Simulation summary

Crystal & Symmetry & Method & Remark & Bulk modulus [GPa] & measured \\
\hline
Sc$_{3}$Cu$_{3}$SiGe$_{2}$ & P$\bar{6}$2m & PET-OMat-S (machine-learned potential) & - & 108 & - \\
VCr2Co6Al3 & Immm & DFT-PBEsol & - & 218 & - \\
MgSnPSb & I212121 & PET-OMAD-S (machine-learned potential) & - & 44 & - \\
Mg2CdZn2S5 & R3m & DFT-PBEsol & - & 65 & - \\
SnTi2Se6 & R-3 & rVV10 & - & 38 & - \\
ordered Sc$_{0.625}$In$_{0.375}$N & Pmmm & PET-OMAD-S (machine-learned potential) & - & 189 & - \\
CdMnTe2 & Pmm2 & MACE-MPA-0 (machine-learned potential) & not the ground state & 38 & Cd0.5Mn0.5Te (alloy, zincblende, F-43m): bulk modulus 40 GPa (ultrasonic) \\
YPdAl$_{5}$ & P4/mmm & DFT-PBEsol & - & 96 & - \\